Calculated properties

According to DFT-LDA, Sr and Hf co-doped wurtzite GaN (25% and 25% of cation sites, respectively) (zero pressure, one Ga<sub>24</sub>Sr<sub>12</sub>Hf<sub>12</sub>N<sub>48</sub> SQS) (remark: not checked against measurements) has a lattice parameter a of 3.456 Å and a cell length c of 5.343 Å.

At the scalar-relativistic ωB97M-V level, an isolated pair of neutral Fe and Ni atoms (lowest electronic state found, head-on collision, by centre-of-mass energy) (remark: not checked against measurements) shows a minimum interatomic separation R<sub>min</sub> in a collision at 1 eV of 1.692 Å, a minimum interatomic separation R<sub>min</sub> in a collision at 3 eV of 1.570 Å, a minimum interatomic separation R<sub>min</sub> in a collision at 10 eV of 1.378 Å, a minimum interatomic separation R<sub>min</sub> in a collision at 30 eV of 1.160 Å, a minimum interatomic separation R<sub>min</sub> in a collision at 100 eV of 0.923 Å and a minimum interatomic separation R<sub>min</sub> in a collision at 300 eV of 0.716 Å.

According to a mean-field microkinetic model on RPBE//rev-vdW-DF2 (worse than guessing on published processes), thermal Rh ALD (Rh(acac)(cod) + Si<sub>2</sub>H<sub>6</sub>) on Rh(111) (doses: 10 Pa for 2 s then 100 Pa for 10 s, with 5 s purges, acac: acetylacetonate, cod: 1,5-cyclooctadiene) (remark: this model missed its lab check; the model has no sink for the precursor's carbon, so any that stays limits growth; no growth of Rh, with solid RhSi favoured; that may be false, as this functional puts deposition too far uphill) has a net areal density of Rh atoms added per cycle at 100 °C of 0.00 atoms/nm², a net areal density of Rh atoms added per cycle at 200 °C of 0.00 atoms/nm², a net areal density of Rh atoms added per cycle at 300 °C of 0.00 atoms/nm² and a net areal density of Rh atoms added per cycle at 400 °C of 0.00 atoms/nm².

According to r2SCAN + spin-orbit coupling + Boltzmann transport with a constant mean free path, Al2 Sr1 [Imma] (at the r2SCAN equilibrium geometry, lattice constants ordered a < c < b) (remark: the same calculation in r2SCAN missed its lab check; a component's sign depends on the scattering that is assumed; so anisotropic that a polycrystal's value can lie far from the mean) has an ordinary low-field Hall coefficient R<sub>H</sub> for B ∥ a at 295 K (negative for electrons) of -5.89 ×10⁻¹⁰ m³/C, a weak-field ordinary Hall coefficient at 295 K with the magnetic field along the b axis of 12.1 ×10⁻¹⁰ m³/C, an ordinary part of the weak-field Hall coefficient at 295 K for H//c (R<sub>H</sub> < 0 if electron-like) of 5.57 ×10⁻¹⁰ m³/C and a directionally averaged low-field Hall coefficient R<sub>0</sub> at T = 295 K of 3.92 ×10⁻¹⁰ m³/C.

At the r²SCAN level, an O atom (bonded to 1 In and 2 Ga; 2.30 Å from the defect) at an O vacancy holding two H (charge +2; as one H on metal and a hydroxyl; the missing O was bonded to 3 Ga; nearest metals Ga at 2.0 Å, Ga at 2.2 Å, Ga at 2.6 Å, Ga at 3.2 Å and Ga at 3.4 Å) in amorphous InGaO_x (In/Ga = 1/5) (remark: not checked against measurements; a learned potential made the glass; without the cell's charged background, about 0.2 eV higher per unit of positive charge; with the core hole its sign may differ) shows an initial-state contribution to the O 1s binding energy shift from the average over O atoms in the defect-free film of 0.34 eV and an O 1s binding energy shift in the initial-state approximation, relative to the same atom without the defect of 0.65 eV.

According to r2SCAN+rVV10, a 2-atom Pt cluster on Ru(0001), with a quarter layer of O in hcp hollows (2×2) (remark: the slab's magnetism may be an artefact; this method missed its lab check; reactions weren't searched for, so a lower one may exist) has an energy difference E(surface bonds broken) − E(lowest intact form) of -0.26 eV.

At the r2SCAN on HSE06 geometries level, a substitutional sulfur dopant in Si-I (charge +1, spin 1/2, about C3v symmetry, nucleus: Si with 3 Si at 2.35 Å and 1 S at 2.42 Å, 3.97 Å from the atom with the most spin) shows a Voronoi spin population of the atom of 0.101 electrons.

According to r2SCAN on r2SCAN+rVV10 geometries, the adsorbed product of the step O-Hf(NEtMe)3* + MeNH2 → O-Hf(NHMe)(NEtMe)2* + HNEtMe (earlier: Hf(NEtMe)4 binds at O-H and loses NEtMe as HNEtMe) on α-cristobalite SiO<sub>2</sub>(101) surface with 4.9 single silanol groups per nm² (surface coverage 0.61 nm⁻²) (remark: the product may have lower forms) has an adsorbate-induced VL shift vs. the surface before adsorption of -0.46 eV.

According to ωB97X-D3(BJ), gaseous InHI2⁻ (doublet, anion of: hydridodiiodoindium) has an In-H internuclear distance of 1.771 Å, a r(In-I) (center to ligand) of 2.770 Å, a H–In–I angle of 107 ° and an I–In–I angle of 106 °.

At the r2SCAN+rVV10 level, Ta_5 cluster on monolayer WS<sub>2</sub> (prior to any reaction with the substrate) (remark: this method missed its lab check; the flat form isn't level) shows an energy of the heaped or upright form less the flat-lying form of -1.96 eV.

At the B2GP-PLYP-D3(BJ)//ωB97X-D3(BJ) level, gaseous BFCl2 (name: dichlorofluoroborane) (remark: not checked against measurements) shows an AEA of 0.14 eV and a VDE (anion) of 1.71 eV.

At the r2SCAN+rVV10 on rev-vdW-DF2 geometries level, an ordered monolayer of the carboxylic acid C3H6O2 (R-COOH → RCOO* + H*, R = ethyl, H* on a surface anion) on bare monoclinic ZrO2(-111) (4.51 molecules per nm², 2 per cell) (remark: this kind of calculation missed its lab check; such changes were mostly too negative) shows a ΔΦ (vacuum level shift, no band bending) of -0.87 eV.

According to ωB97M-V//ωB97X-D3(BJ), dissociative electron attachment to gas-phase BH(NH<sub>3</sub>) yielding H⁻ and B(NH<sub>3</sub>) (remark: not checked against measurements; a ground state's spin is unsure) has a reaction threshold energy from thermochemistry at 0 K of 2.91 eV.

At the HSE06 on r2SCAN geometries level, a Ga atom (bonded to 5 O at 1.89 to 2.14 Å) in amorphous InGaO_x (In/Ga = 1/1) (quenched structure 4, no defects) (remark: such values missed their lab check; a learned potential made the glass) shows a ⁷¹Ga C_Q of -18.8 MHz.

At the r2SCAN-D4//PBE0-D3(BJ) level, the gas-phase reaction GeCl4 + H2O → GeCl3(OH) + HCl (remark: not checked against measurements) shows a heat of reaction at 298 K (ΔH, negative if exothermic) of 22.8 kJ/mol.

According to r²SCAN, ruthenium substituting for nitrogen in N1 V1 [P-6m2] has a Ru Bader charge of -0.65 e, a μ(Ru) of 0.0 μ_B, a relaxation volume ΔV<sub>rel</sub> of 14.8 Å³, a closest Ru-N contact of 2.14 Å and a closest Ru-V contact of 2.16 Å.

According to HSE06 on r2SCAN geometries, an H atom (neighbours In at 1.84 Å (which has 5 O), In at 2.12 Å (5 O); nearest O at 2.61 and 2.63 Å) at interstitial H (charge -1; as H on metal; nearest metals In at 1.8 Å, In at 2.1 Å, In at 2.8 Å, In at 2.8 Å and In at 2.8 Å) in non-crystalline In–Ga–Zn oxide with [In]:[Ga]:[Zn] = 10:1:1 (remark: such values missed their lab check, which had only other elements; a learned potential made the glass; usually not the lowest form at this charge) has an electric quadrupole coupling constant C_Q of the ²H nucleus of 0.040 MHz and a η (EFG) of 0.56.

According to harmonic transition-state theory on optB88-vdW//rev-vdW-DF2, the reaction tmm* → CH2C(CH)CH2* + H* on Al-terminated RuAl(100) (tmm: trimethylenemethane) (remark: the same calculation in rev-vdW-DF2 missed its lab check on barriers) has a log10 of the forward rate coefficient in s⁻¹ at 200 °C of -3.0, a log10 of the forward rate coefficient in s⁻¹ at 300 °C of -0.2, a log10 of the forward rate coefficient in s⁻¹ at 400 °C of 1.8 and a log10 of the reverse rate constant in s⁻¹ at 300 °C, per site at unit coverages of 4.3.

According to rev-vdW-DF2, SiH<sub>4</sub>* → SiH<sub>3</sub>* + H* on C49 TiSi<sub>2</sub>(021) (Si-terminated, a < c < b setting) has a r(Si···H) of the scissile bond in the transition structure of 1.80 Å, a TS imaginary mode frequency with a frozen slab (absolute value) of 162 cm^-1, a net charge on the adsorbate at the saddle point (Bader partitioning) of -0.38 e and an E<sub>ZPE</sub>(TS) − E<sub>ZPE</sub>(IS) of -0.07 eV.

At the r²SCAN level, Ag at the Σ9 (221)[1-10] symmetric tilt grain boundary in bcc Mo (one solute atom per 0.89 nm²) (remark: not checked against measurements) shows an E<sub>seg</sub>^FS (substitutional site in bulk Mo → most stable site on either fracture surface, negative = bound) of -2.52 eV.

At the transition-state theory on optB88-vdW//r2SCAN+rVV10 (no better than guessing on published processes) level, the initial uptake of (ethylcyclopentadienyl)(pyrrolyl)ruthenium after the inhibitor (dimethylamino)trimethylsilane (100 Pa; a full layer wherever it stays) on bare Cu(111) vs. methylated a-SiO<sub>2</sub> as a SiOCH model (2.8 nm⁻² Si-CH<sub>3</sub>, 1.4 nm⁻² OH) (P<sub>prec</sub> = 10 Pa) (remark: r2SCAN+rVV10 missed its lab check on sticking probabilities; first steps on ideal surfaces, not a film's selectivity; one patch of a glass that a learned potential made; the limits are for a further step that takes 1 s or no time; the slab may have a lower form; this approach missed its lab check on selectivity; uptake on Cu(111) may be too high; uptake on SiOCH is rough) shows a lower limit of log_10[R<sub>uptake</sub>(Cu(111))/R<sub>uptake</sub>(SiOCH)] at 150 °C of 7.6, a lower limit of log_10[R<sub>uptake</sub>(Cu(111))/R<sub>uptake</sub>(SiOCH)] at 250 °C of 4.4, a lower limit of log_10[R<sub>uptake</sub>(Cu(111))/R<sub>uptake</sub>(SiOCH)] at 350 °C of 3.2, an upper bound for the uptake rate on Cu(111) relative to that on SiOCH, as log10, at 150 °C of 14.7, an upper bound for the uptake rate on Cu(111) relative to that on SiOCH, as log10, at 250 °C of 8.4 and an upper bound for the uptake rate on Cu(111) relative to that on SiOCH, as log10, at 350 °C of 6.4.

According to HSE06 on r2SCAN+rVV10 geometries, a freestanding Hf<sub>0.5</sub>Zr<sub>0.5</sub>O<sub>2</sub> membrane with (001) faces and 4 cation layers, derived from the tetragonal P42/nmc polymorph (indexed on a 3.6 × 3.6 × 5.2 Å cell, Hf and Zr in alternate planes, in-plane lattice relaxed, with areas as cut, bare) (remark: not checked against measurements) has a bulk energy difference ΔE, parent phase minus monoclinic (P21/c) phase of 124.3 meV per cation.

At the ωB97M-V//ωB97X-D3(BJ) level, the dissociative (e,2e) reaction of gas-phase AlF<sub>3</sub> leading to neutral AlF<sub>2</sub> and the F⁺ ion (remark: not checked against measurements) shows a reaction threshold energy from thermochemistry at 0 K of 24.07 eV.

At the GGA-PBEsol level, polar orthorhombic (Pca21) HfO<sub>2</sub> with Ga on 12.5% of the cation sites and Ta on 12.5% of the cation sites (stress-free, one Hf<sub>24</sub>Ga<sub>4</sub>Ta<sub>4</sub>O<sub>64</sub> SQS, homogeneous ferroelectric reversal, oxygen shifting across the cation planes via the Pbcm phase) (remark: not checked against measurements) shows a switching barrier E<sub>b</sub> of 146.7 meV per formula unit, a relative energy of the reversed state (initial state = 0, dopants not redistributed) of 2.4 meV per formula unit and a half of the polarisation reversal 2P_s along the c-axis of 78.1 μC/cm².